First-principles data

InGaZnO4 in a low-density amorphous state at 5.24 g/cm³, O atom (neighbours Ga at 1.87 Å (which has 4 O), Zn at 1.89 Å (3 O), Zn at 2.06 Å (4 O), Zn at 2.12 Å (4 O); 3.26 Å from the defect) at an O vacancy (charge +2; the missing O was bonded to 2 Ga and 2 Zn; nearest metals Zn at 1.8 Å, Zn at 2.5 Å, Ga at 2.5 Å, Ga at 2.6 Å and Zn at 3.5 Å)
functional: HSE06 ΔSCF on r2SCAN geometries
remark: not checked against measurements; a learned potential made the glass; includes a lasting rearrangement of the glass; without the cell's charged background, about 0.2 eV higher per unit of positive charge
ΔE_B(O 1s) with respect to the pristine-film O average: 0.04 eV